r2SCAN run on amorphous SiO2/largely crystalline HfO2 stack with an Al–Zr oxide layer, 75% Al and 25% Zr (remark: a learned potential made the glass) finished: threshold shift = 0.137 V, added thickness = 2.119 Å, energy per cation from its crystalline oxide = 0.393 eV
r2SCAN run on amorphous SiO2/largely crystalline HfO2 stack with an La–Th oxide layer, 50% La and 50% Th (remark: a learned potential made the glass) finished: threshold shift = -0.472 V, added thickness = 3.063 Å, energy per cation from its crystalline oxide = -0.008 eV